GeSi5C2 (P3m1)
functional: MACE-MPA-0 (machine-learned potential)
formation enthalpy: 0.3 eV/atom

Li2Mg (Cmcm)
functional: SevenNet-0 (machine-learned potential)
formation enthalpy: 0.0 eV/atom